Within HSE06+D3, rhombohedral COTe [R3m, #160] is found to have a crystallographic density Dx of 2.851 g/cc, an average nearest-neighbor distance ⟨dNN⟩ of 1.413 Å, an a-axis length of 7.054 Å, a length of lattice vector c of 6.309 Å and a mean first-shell distance ⟨R⟩ for the Te site of 1.926 Å. orthorhombic CuFe₃ [Cmcm, #63] was studied in PBEsol+DMFT, where its long-time d-shell moment in the paramagnet (maximum over sites) equals 1.892 μ_B and its largest instantaneous d-shell moment m_inst equals 2.416 μ_B. monoclinic LiYBaS₃ [P2₁/m, #11] was studied in LAK, where its theoretical direct gap Eg,dir equals 2.433 eV. Within r2SCAN+D3(BJ), trigonal Mo₂W₂S₅Te₃ [P3m1, #156] (uniaxial strain ε = -1.6% along [112̄0]) is found to have an a-axis length of 3.291 Å, a length of lattice vector c of 26.03 Å, a crystallographic density Dx of 7.574 g/cc, an average nearest-neighbor distance ⟨dNN⟩ of 2.482 Å, a shortest center-to-vertex distance in the W coordination polyhedron of 2.408 Å and a longest W bond length in the first coordination shell of 2.710 Å. orthorhombic MoCa₂SrN₄ [Pmn2₁, #31] (P = 4 GPa) was studied in r2SCAN meta-GGA, where its average volume per atom equals 15 Å^3/atom. Within PET-OMat-S (machine-learned potential), orthorhombic Pt₂Nb₃W₃ [Pmm2, #25] is found to have an enthalpy of formation of -0.2 eV atom⁻¹. cubic GaPdNb₆ [Pm3̄, #200] was studied in GGA-PBEsol, where its enthalpy of formation equals -0.2 eV atom⁻¹. Within r2SCAN+rVV10, orthorhombic Al₈Ni₂Nb [Immm, #71] (+4.5% biaxial strain parallel to (100), zero out-of-plane strain) is found to have a strain energy of 46.70 meV atom⁻¹ and an average in-plane stress (tensile positive) of 10.30 GPa. Within r2SCAN meta-GGA, TlIF6 [R-3m] is found to have an enthalpy of formation of -1.7 eV atom⁻¹. Within r2SCAN meta-GGA, tetragonal Al₂Ir₂La [I4/mmm, #139] is found to have an average volume per atom of 19 Å^3/atom. tetragonal Ca₄AsSe₂Cl [I4/mmm, #139] was studied in BLYP, where its average volume per atom equals 28 Å^3/atom. Ti4SnS10 [C2/m] (on the lattice of Hf4SnS10) was studied in DFT-LDA, where its theoretical direct gap Eg,dir equals 0.486 eV. trigonal Cd₂Hg₂SeTe₃ [P3m1, #156] was studied in GGA-PBEsol, where its elastic modulus C44 equals 11.19 GPa, its Poisson's ratio (Hill) equals 0.359, its isotropic aggregate VP equals 2.979 km s⁻¹, its transverse sound velocity vt of the polycrystalline aggregate equals 1.397 km s⁻¹ and its Debye temperature derived from elastic moduli equals 145.9 K. Within WC, rhombohedral Sn₃In₂Ag₃ [R3̄m, #166] is found to have a theoretical E_gap of 0.0 eV. Within r2SCAN meta-GGA, tetragonal Cd₂OSe [I4̄2d, #122] (P = 8 GPa) is found to have an average volume per atom of 20 Å^3/atom. tetragonal Au₂InSb [P4/mmm, #123] (uniaxial strain ε = +1% along [100]) was studied in GGA-PBEsol, where its average DOS within approximately ±0.2 eV of the Fermi level equals 0.394 states/eV per atom and its average vF equals 10.65 10⁵ m/s. trigonal Ga₂Ag₂ScSr [P3̄m1, #164] (uniaxially strained by +2.25% along [0001], zero transverse strain) was studied in GGA-PBEsol, where its average DOS within approximately ±0.2 eV of the Fermi level equals 0.530 states/eV per atom, its strain energy equals 2.999 meV atom⁻¹ and its uniaxial tensile stress (negative in compression) equals 1.947 GPa. trigonal In₂PSb [P3m1, #156] was studied in r2SCAN+SOC, where its enthalpy of formation equals -0.2 eV atom⁻¹. Within SG4, trigonal Sn₂AuPd₉ [P3̄m1, #164] is found to have an average DOS within approximately ±0.4 eV of the Fermi level of 0.524 states/eV per atom. tetragonal NiCoP [P4/nmm, #129] ((100) biaxial strain, ε = -1.5%) was studied in PBEsol+DMFT, where its long-time d-shell moment in the paramagnet (maximum over sites) equals 0.052 μ_B, its largest instantaneous d-shell moment m_inst equals 1.376 μ_B and its quasiparticle mass enhancement factor m*/mb equals 1.300. Within DFT-LDA, cubic Cu₃Mg₃As₄ [P4̄3m, #215] is found to have an average DOS within approximately ±0.2 eV of the Fermi level of 0.444 states/eV per atom. Within HSE06 hybrid DFT, BaIr2Ga5 [Immm] is found to have a theoretical E_gap of 0.0 eV. tetragonal ZnNiRhTa [I4̄m2, #119] (cell parameters taken from TaRhPtZn) was studied in OFR2, where its net magnetization equals 0.0 μB/atom. Zr2FeIn [P4/mmm] was studied in r2SCAN meta-GGA (remark: doubtful: it relaxed to a cell whose proportions differ from the given one's by over 8%), where its lowest zone-center optical phonon frequency (negative if imaginary) equals 100.2 cm^-1, its 589 nm reflectivity equals 53.98 %, its n at 589 nm equals 3.955, its Im(ñ) at 589 nm equals 3.134, its n at 193 nm equals 1.197 and its Im(ñ) at 193 nm equals 2.289.